Calculated properties

Ag$_3$Bi (Pmmn) by DFT (LDA) => electronic density of states near the Fermi level (within about 0.4 eV) 0.311 states/eV per atom
GeTeSe (P3m1) by DFT (LDA) => electronic density of states near the Fermi level (within about 0.4 eV) 0.558 states/eV per atom, maximum phonon frequency at Γ (simulation cell) 188.2 cm⁻¹
Sc6AgAuIn4 (I4/mmm) by DFT (r2SCAN) => electronic density of states near the Fermi level (within about 0.4 eV) 0.766 states/eV per atom
TaNbW$_2$Mo$_8$ (P-1), ε$_{biax}$ = +2.4% in the (100) plane, all other strains zero by DFT (PBEsol) => electronic density of states near the Fermi level (within about 0.4 eV) 0.525 states/eV per atom, E$_{strained}$ − E$_{unstrained}$ 33.07 meV per atom, direction-averaged in-plane stress σ$_{ip}$ (positive for tension) 13.34 GPa
ZrTaSn$_2$S$_4$Se$_4$ (C2/m) by EV93 => electronic density of states near the Fermi level (within about 0.4 eV) 0.235 states/eV per atom
Zr$_3$Co$_4$Ge$_4$ (Immm), (001) plane strained biaxially by -1.6% by DFT (r2SCAN) => electronic density of states near the Fermi level (within about 0.4 eV) 0.648 states/eV per atom, E$_{strained}$ − E$_{unstrained}$ 8.493 meV per atom, direction-averaged in-plane stress σ$_{ip}$ (positive for tension) -6.041 GPa
Pt$_2$Fe$_5$Pd (I4/mmm) by DFT (PBEsol) => electronic density of states near the Fermi level (within about 0.4 eV) 0.972 states/eV per atom, near-E$_F$ spin polarization -37.89 %, Hill shear modulus 80.77 GPa, Young's modulus (Voigt–Reuss–Hill average) 213.1 GPa, maximum phonon frequency at Γ (simulation cell) 274.4 cm⁻¹, maximum spin magnetic moment on a single atom 2.785 μ_B
BaZn2Bi2 (Fmmm) by hybrid DFT (HSE06) => electronic density of states near the Fermi level (within about 0.4 eV) 0.225 states/eV per atom
Y$_2$PS (C2/m) by vdW-DF3-opt1 => electronic density of states near the Fermi level (within about 0.4 eV) 0.330 states/eV per atom
As$_3$P (P-3m1) by DFT (LDA) (remark: doubtful: it relaxed to a cell whose proportions differ from the given one's by over 8%) => electronic density of states near the Fermi level (within about 0.4 eV) 0.184 states/eV per atom, maximum phonon frequency at Γ (simulation cell) 363.3 cm⁻¹
Hf$_4$S$_5$Te$_3$ (P3m1) by MVS => electronic density of states near the Fermi level (within about 0.4 eV) 0.198 states/eV per atom
Co$_3$Si (Pm-3m) by HSE12s => electronic density of states near the Fermi level (within about 0.4 eV) 0.212 states/eV per atom, near-E$_F$ spin polarization 26.38 %, maximum spin magnetic moment on a single atom 1.774 μ_B
Cr$_2$InB$_2$ (Cmmm) by PBEsol+SOC => electronic density of states near the Fermi level (within about 0.4 eV) 0.739 states/eV per atom
Si$_3$Sb$_4$ (P6$_3$/m) by r2SCAN+SOC (remark: doubtful) => electronic density of states near the Fermi level (within about 0.4 eV) 0.273 states/eV per atom
Hf$_2$ZrPt$_3$Zn$_3$ (Amm2) by rSCAN => electronic density of states near the Fermi level (within about 0.4 eV) 0.573 states/eV per atom
ZrSiTe (P4/nmm) by rVV10 => electronic density of states near the Fermi level (within about 0.4 eV) 0.252 states/eV per atom, maximum phonon frequency at Γ (simulation cell) 323.3 cm⁻¹